Calculated properties

formula	space group	case	theory	remark	result
Co2Si3	P-3m1	(0001) surface, 18.5 Å film	GGA-PBEsol	-	work function φ 4.7 eV
Zr4N4At3I	#42	-	r2SCAN+D3(BJ)	-	atomic volume 25 Å3/atom
Sc4CoNi3 (110)	#123	t_film = 11.0 Å	r²SCAN	doubtful	D(E) averaged from about 0.2 eV below to about 0.2 eV above EF 0.593 states/eV per atom
Sr2CuO2ClI (100)	#107	t_film = 4.0 Å	GGA-PBEsol	-	D(E) averaged from about 0.2 eV below to about 0.2 eV above EF 0.220 states/eV per atom
Mg4FePt5Pd4	Cm	middle pair	HISS	doubtful: it includes the strain energy of another functional's geometry	pair interaction energy (negative = attractive) 1.125 eV
Mg5In	#12	-	HISS	doubtful	D(E) averaged from about 0.4 eV below to about 0.4 eV above EF 0.323 states/eV per atom
Hf3Ti2C5	Immm	neutral Hf vacancy (site 2 of 2), 30-atom cell, from the pure elements	r2SCAN+SOC	doubtful: it includes the strain energy of another functional's geometry	E_f 9.9 eV
Y3GeTe2 (100)	#71	t_film = 6.3 Å	HSE	-	D(E) averaged from about 0.2 eV below to about 0.2 eV above EF 0.513 states/eV per atom
Sc2Si3 (100)	#43	t_film = 6.7 Å	LDA	-	D(E) averaged from about 0.2 eV below to about 0.2 eV above EF 0.510 states/eV per atom
TaAu5 (010)	#38	t_film = 4.2 Å	GGA-PBEsol	-	work function φ 5.0 eV
ScHf5C6 (010)	#12	t_film = 14.7 Å	HSE	doubtful: it includes the strain energy of another functional's geometry	surface energy 3.7 J/m2
Nb5W4Al	#123	-	PET-MAD-S 1.6 (machine-learned potential)	without LO-TO splitting	highest Γ-point phonon frequency 291 cm-1
Sc6RuGa2 (10-10)	#189	t_film = 13.2 Å	r2SCAN+SOC	-	D(E) averaged from about 0.2 eV below to about 0.2 eV above EF 1.185 states/eV per atom
Hf2Pt3	I4/mmm	-	PET-OMAD-S (machine-learned potential)	-	atomic volume 17 Å3/atom
SrPb2O2Cl2	#12	2D sheet, thickness of 2 layers	HISS	-	valence band maximum below the vacuum level 7.1 eV
PdAu2Sn2Sb2 (110)	#12	t_film = 11.8 Å	AM05	doubtful: it includes the strain energy of another functional's geometry	surface energy 0.7 J/m2